O₂Ge≡Ge• centre near the GeO2/Ge(001) interface, model 2, 1.1 Å into the amorphous GeO2 from interface 1, total charge 0, reaction: Ge• + HF → Ge-F + H / LC-ωPBE (remark: one path at one site in one model; a route with other bond changes is lower; an end point may not be fully relaxed; more than one step, with one saddle converged; not checked against measurements) / reverse activation energy 1.12 eV
surface reaction CHCHCHCHCHC_ads → CCHCHCHCHC_ads + H_ads on single-crystal Rh(111) / RPBE//rev-vdW-DF2 / activation barrier relative to the adsorbed reactant 0.36 eV
180° domain wall on the (21-30) plane in wurtzite Al0.954B0.046N, IDB*, kink density 1 per 2.5 cells, wall displacement via kink migration, single random-alloy realization, 216 sites / r2SCAN on r2SCAN+rVV10 geometries (remark: not checked against measurements) / domain wall formation energy (DWE) 244 mJ/m²
β-Ga2O3 (C2/m) with Mo on 4.17% of the Ga sites (1.6×10²¹ cm⁻³), periodic array of neutral dopants, site beside 6 O, at the undoped r2SCAN lattice, no spin-orbit coupling / TASK on r2SCAN geometries (remark: not checked against measurements) / mean energy of the minority-spin Mo d level in the conduction band (above the valence band edge) 6.47 eV / bottom of the minority-spin Mo d level in the conduction band (above the valence band edge) 6.18 eV / top of the minority-spin Mo d level in the conduction band (above the valence band edge) 6.79 eV / occupancy of the minority-spin Mo d resonance in the conduction band 0.0 % / share on Mo of the minority-spin Mo d level in the conduction band 71 %
amorphous multicomponent oxide with In, Ga and Zn cations in a mole ratio of 10:1:1, O atom (bonded to 4 In; 3.70 Å from the defect) at interstitial H (charge -1; as a hydroxyl; nearest metals In at 2.4 Å, In at 2.5 Å, In at 2.5 Å, In at 2.6 Å and In at 3.1 Å) / r2SCAN (remark: not checked against measurements; a learned potential made the glass; it may ionize in a larger cell; metals trap two of the electrons, and in HSE06 such forms are almost never as stable as charge +1; includes a lasting rearrangement of the glass; without the cell's charged background, about 0.2 eV higher per unit of positive charge; with the core hole its sign may differ) / O 1s XPS binding energy shift (initial-state approximation) referenced to the mean of all O sites in the defect-free film 0.35 eV / O 1s binding energy shift in the initial-state approximation, relative to the same atom without the defect 0.13 eV
hexagonal TaN (tantalum mononitride) in P-6m2, oxygen trapped by the tantalum vacancy, O coordinated by 2 Ta and 4 N / r2SCAN (remark: rough, from a coarse k-mesh) / defect relaxation volume 2.6 Å3
bare (110) face of molybdenum, inhibitor layer of CF3C2H4SH (bound by CF3C2H4SH → C3H4SF3* + ½ H2), 1.54 nm² supercell / r2SCAN+rVV10 (remark: this method missed its lab check on layers' densities and losses; its electronic state is in doubt) / full-layer coverage, until sites run out or further molecules gain over 1.8 eV less than the first 5.9 molecules per nm²
amorphous HfO2 with 6.7 OH per nm², tricarbonyl(trimethylenemethane)ruthenium adsorbed on a full inhibitor layer of (dimethylamino)trimethylsilane (bound by SiMe3(NMe2) + H* → SiC3H9* + C2H7N; 2.5 per nm²), 1.19 nm² cell, gas at 10 Pa / transition-state theory on rev-vdW-DF2//r2SCAN+rVV10 (remark: not checked against measurements; one patch of a glass that a learned potential made; with estimated vibrations) / log10 θ_mol,eq (fractional, non-reactive) at 250 °C -9.0
gas-phase abstraction from Al(CH3)2Cl by OH to form Al(CH2)(CH3)Cl and H2O / PBE0-D3(BJ)//ωB97X-D3(BJ) / enthalpy change from reactants to products at 298 K -75.7 kJ mol⁻¹
oxidative attack of aqueous HO2⁻ on the Ge–Si bond of the GeH2(SiH3)–SiH3 cluster model of SiGe, no extra waters treated explicitly, 1 molar etchant, oxidation in multiple steps / PBE0-D3(BJ)/SMD//B3LYP-D4 (remark: this method missed its lab check; with so few waters the separated reactants lie too high, so the etchant seems too reactive; ωB97M-V's barriers for Ge and SiGe are far above those from measured etch rates) / largest free energy barrier at 25 °C measured from the reactants or any preceding on- or off-pathway minimum 30.2 kJ mol⁻¹ / common logarithm of the transition-state theory (TST) rate per bond per second in 1 molar etchant at 25 °C 7.5
gaseous InCl2I, name: dichloroiodoindium / binary-encounter-Bethe (BEB) theory on Hartree-Fock orbitals with an ωB97M-V threshold (remark: not checked against measurements) / total electron ionization cross section at 12 eV 0.510 Å² / total electron ionization cross section at 15 eV 2.59 Å² / total electron ionization cross section at 20 eV 6.29 Å² / total electron ionization cross section at 30 eV 10.6 Å² / total electron ionization cross section at 50 eV 13.8 Å² / total electron ionization cross section at 70 eV 14.3 Å²
B20 cobalt monosilicide, Zr dopant on a Co site (ZrCo) / RPBE (remark: not checked against measurements) / defect relaxation volume 17.9 Å3 / on-site magnetic moment of the solute 0.0 Bohr magnetons / defect-induced change in total magnetic moment 0.0 Bohr magnetons / strain derivative of the formation energy under tensile biaxial strain in the (001) plane -279 meV/% / formation energy change per unit tensile strain under [100] uniaxial stress -100 meV/%